At the r2SCAN+rVV10 shifted to the HSE06 gap level, Sn2CaRb3Cl9 (#164) shows a threshold energy for direct absorption of 1 per micrometer of 3.16 eV, a calculated onset energy in excess of the band gap E_g of 0.08 eV, a threshold energy for direct absorption of 10 per micrometer of 3.44 eV, an α_direct at λ = 589 nm of 0.00 per μm and an ideal solar cell efficiency η (thickness L = 0.5 μm, direct absorption) of 3.1 %.
According to r2SCAN+U shifted to the HSE06 gap, Na2UP2O8 (#147) has a threshold energy for direct absorption of 1 per micrometer of 5.35 eV, a calculated onset energy in excess of the band gap E_g of 1.77 eV, a threshold energy for direct absorption of 10 per micrometer of 6.12 eV, an α_direct at λ = 589 nm of 0.00 per μm and an ideal solar cell efficiency η (thickness L = 0.5 μm, direct absorption) of 0.1 %.
At the r2SCAN+U+rVV10 shifted to the HSE06 gap level, NH4VO(PO4)·H2O (#4) shows a threshold energy for direct absorption of 1 per micrometer of 4.01 eV, a calculated onset energy in excess of the band gap E_g of 0.02 eV, a threshold energy for direct absorption of 10 per micrometer of 5.59 eV, an α_direct at λ = 589 nm of 0.00 per μm and an ideal solar cell efficiency η (thickness L = 0.5 μm, direct absorption) of 0.0 %.
At the r2SCAN+rVV10 shifted to the HSE06 gap level, C7H6HgI2N2 (#14) shows a threshold energy for direct absorption of 1 per micrometer of 3.41 eV, a calculated onset energy in excess of the band gap E_g of 0.23 eV, a threshold energy for direct absorption of 10 per micrometer of 3.97 eV, an α_direct at λ = 589 nm of 0.00 per μm and an ideal solar cell efficiency η (thickness L = 0.5 μm, direct absorption) of 1.5 %.
According to r2SCAN shifted to the HSE06 gap, BaGaBO3F2 (#176) has a threshold energy for direct absorption of 1 per micrometer of 7.71 eV, a calculated onset energy in excess of the band gap E_g of 0.49 eV, a threshold energy for direct absorption of 10 per micrometer of 8.42 eV, an α_direct at λ = 589 nm of 0.00 per μm and an ideal solar cell efficiency η (thickness L = 0.5 μm, direct absorption) of 0.0 %.
According to r2SCAN+rVV10 shifted to the HSE06 gap, ErCaKCl6 (#163) (remark: 4f levels left out) has a threshold energy for direct absorption of 1 per micrometer of 7.02 eV, a calculated onset energy in excess of the band gap E_g of 0.09 eV, a threshold energy for direct absorption of 10 per micrometer of 7.15 eV, an α_direct at λ = 589 nm of 0.00 per μm and an ideal solar cell efficiency η (thickness L = 0.5 μm, direct absorption) of 0.0 %.
According to r2SCAN shifted to the HSE06 gap, NaBaAlS3 (Pnma) has a threshold energy for direct absorption of 1 per micrometer of 4.34 eV, a calculated onset energy in excess of the band gap E_g of 0.69 eV, a threshold energy for direct absorption of 10 per micrometer of 5.04 eV, an α_direct at λ = 589 nm of 0.00 per μm and an ideal solar cell efficiency η (thickness L = 0.5 μm, direct absorption) of 0.1 %.
According to r2SCAN+rVV10 shifted to the HSE06 gap, orthorhombic cesium lead bromide has a threshold energy for direct absorption of 1 per micrometer of 3.86 eV, a calculated onset energy in excess of the band gap E_g of 0.15 eV, a threshold energy for direct absorption of 10 per micrometer of 4.62 eV, an α_direct at λ = 589 nm of 0.00 per μm and an ideal solar cell efficiency η (thickness L = 0.5 μm, direct absorption) of 0.1 %.
At the r2SCAN shifted to the HSE06 gap level, NaAlSn2F8 (P-1) shows a threshold energy for direct absorption of 1 per micrometer of 5.43 eV, a calculated onset energy in excess of the band gap E_g of 0.06 eV, a threshold energy for direct absorption of 10 per micrometer of 5.52 eV, an α_direct at λ = 589 nm of 0.00 per μm and an ideal solar cell efficiency η (thickness L = 0.5 μm, direct absorption) of 0.0 %.
According to r2SCAN+rVV10 shifted to the HSE06 gap, Rb2HfI4Br2 (I4/mmm) has a threshold energy for direct absorption of 1 per micrometer of 3.34 eV, a calculated onset energy in excess of the band gap E_g of 0.28 eV, a threshold energy for direct absorption of 10 per micrometer of 3.52 eV, an α_direct at λ = 589 nm of 0.00 per μm and an ideal solar cell efficiency η (thickness L = 0.5 μm, direct absorption) of 2.2 %.
According to r2SCAN+U shifted to the HSE06 gap, WFe2Ba3O9 (#186) has a threshold energy for direct absorption of 1 per micrometer of 3.72 eV, a calculated onset energy in excess of the band gap E_g of 0.14 eV, a threshold energy for direct absorption of 10 per micrometer of 4.25 eV, an α_direct at λ = 589 nm of 0.00 per μm and an ideal solar cell efficiency η (thickness L = 0.5 μm, direct absorption) of 0.6 %.
According to r2SCAN+rVV10 shifted to the HSE06 gap, YTl3I6 (#5) has a threshold energy for direct absorption of 1 per micrometer of 3.70 eV, a calculated onset energy in excess of the band gap E_g of 0.43 eV, a threshold energy for direct absorption of 10 per micrometer of 3.80 eV, an α_direct at λ = 589 nm of 0.00 per μm and an ideal solar cell efficiency η (thickness L = 0.5 μm, direct absorption) of 0.7 %.
According to r2SCAN+rVV10 shifted to the HSE06 gap, AlRbP2S7 (#5) has a threshold energy for direct absorption of 1 per micrometer of 3.79 eV, a calculated onset energy in excess of the band gap E_g of 0.10 eV, a threshold energy for direct absorption of 10 per micrometer of 4.01 eV, an α_direct at λ = 589 nm of 0.00 per μm and an ideal solar cell efficiency η (thickness L = 0.5 μm, direct absorption) of 0.4 %.
According to r2SCAN+U shifted to the HSE06 gap, LiCoInF6 (P42nm) has a threshold energy for direct absorption of 1 per micrometer of 5.73 eV, a calculated onset energy in excess of the band gap E_g of 1.28 eV, a threshold energy for direct absorption of 10 per micrometer of 7.44 eV, an α_direct at λ = 589 nm of 0.00 per μm and an ideal solar cell efficiency η (thickness L = 0.5 μm, direct absorption) of 0.0 %.
According to r2SCAN+rVV10 shifted to the HSE06 gap, CsCuAl2Br8 (P-3) has a threshold energy for direct absorption of 1 per micrometer of 5.17 eV, a calculated onset energy in excess of the band gap E_g of 1.25 eV, a threshold energy for direct absorption of 10 per micrometer of 5.32 eV, an α_direct at λ = 589 nm of 0.00 per μm and an ideal solar cell efficiency η (thickness L = 0.5 μm, direct absorption) of 0.0 %.
At the r2SCAN+rVV10 shifted to the HSE06 gap level, Tl2NaRbCl4 (#10) shows a threshold energy for direct absorption of 1 per micrometer of 4.25 eV, a calculated onset energy in excess of the band gap E_g of 0.29 eV, a threshold energy for direct absorption of 10 per micrometer of 4.95 eV, an α_direct at λ = 589 nm of 0.00 per μm and an ideal solar cell efficiency η (thickness L = 0.5 μm, direct absorption) of 0.0 %.
According to r2SCAN shifted to the HSE06 gap, W2AmCsO8 (#15) has a threshold energy for direct absorption of 1 per micrometer of 3.40 eV, a calculated onset energy in excess of the band gap E_g of 0.07 eV, a threshold energy for direct absorption of 10 per micrometer of 5.41 eV, an α_direct at λ = 589 nm of 0.00 per μm and an ideal solar cell efficiency η (thickness L = 0.5 μm, direct absorption) of 1.4 %.
At the r2SCAN+rVV10 shifted to the HSE06 gap level, Cu2GeF8 (#12) shows a threshold energy for direct absorption of 1 per micrometer of 5.10 eV, a calculated onset energy in excess of the band gap E_g of 0.09 eV, a threshold energy for direct absorption of 10 per micrometer of 5.89 eV, an α_direct at λ = 589 nm of 0.00 per μm and an ideal solar cell efficiency η (thickness L = 0.5 μm, direct absorption) of 0.0 %.
At the r2SCAN+rVV10 shifted to the HSE06 gap level, C18H18O (#4) shows a threshold energy for direct absorption of 1 per micrometer of 3.57 eV, a calculated onset energy in excess of the band gap E_g of 0.08 eV, a threshold energy for direct absorption of 10 per micrometer of 4.39 eV, an α_direct at λ = 589 nm of 0.00 per μm and an ideal solar cell efficiency η (thickness L = 0.5 μm, direct absorption) of 0.8 %.
At the r2SCAN shifted to the HSE06 gap level, AlCd2KF8 (#10) shows a threshold energy for direct absorption of 1 per micrometer of 6.60 eV, a calculated onset energy in excess of the band gap E_g of 0.90 eV, a threshold energy for direct absorption of 10 per micrometer of 7.41 eV, an α_direct at λ = 589 nm of 0.00 per μm and an ideal solar cell efficiency η (thickness L = 0.5 μm, direct absorption) of 0.0 %.
At the r2SCAN+rVV10 shifted to the HSE06 gap level, CaHCl3 (#14) shows a threshold energy for direct absorption of 1 per micrometer of 7.25 eV, a calculated onset energy in excess of the band gap E_g of 0.06 eV, a threshold energy for direct absorption of 10 per micrometer of 7.42 eV, an α_direct at λ = 589 nm of 0.00 per μm and an ideal solar cell efficiency η (thickness L = 0.5 μm, direct absorption) of 0.0 %.
At the r2SCAN shifted to the HSE06 gap level, Cs2Rb3KF6 (C2/m) shows a threshold energy for direct absorption of 1 per micrometer of 7.71 eV, a calculated onset energy in excess of the band gap E_g of 0.27 eV, a threshold energy for direct absorption of 10 per micrometer of 8.57 eV, an α_direct at λ = 589 nm of 0.00 per μm and an ideal solar cell efficiency η (thickness L = 0.5 μm, direct absorption) of 0.0 %.
At the r2SCAN+U shifted to the HSE06 gap level, CrCa2O4 (#33) shows a threshold energy for direct absorption of 1 per micrometer of 3.65 eV, a calculated onset energy in excess of the band gap E_g of 0.02 eV, a threshold energy for direct absorption of 10 per micrometer of 5.29 eV, an α_direct at λ = 589 nm of 0.00 per μm and an ideal solar cell efficiency η (thickness L = 0.5 μm, direct absorption) of 0.7 %.
At the r2SCAN shifted to the HSE06 gap level, WK3O3F3 (#146) shows a threshold energy for direct absorption of 1 per micrometer of 6.33 eV, a calculated onset energy in excess of the band gap E_g of 0.12 eV, a threshold energy for direct absorption of 10 per micrometer of 6.42 eV, an α_direct at λ = 589 nm of 0.00 per μm and an ideal solar cell efficiency η (thickness L = 0.5 μm, direct absorption) of 0.0 %.